DFT results

WC run on Mg2Zn3CdO6 (P1) finished: E_form = -1.84 eV atom⁻¹
AM05 run on Ge5Sn3 (R3m) finished: E_form = 0.04 eV atom⁻¹
PBEsol run on Ni3AuSn2 (P6/mmm) finished: E_form = -0.14 eV atom⁻¹
PBEsol run on Y2ScAlS6 (R3) finished: E_form = -1.79 eV atom⁻¹